DFT results

Formula  Symmetry  Functional  Calculated smallest valence-to-conduction band gap at the same k-point [eV]
orthorhombic Al₄GaInAs₆  C222  PBEsol  1.141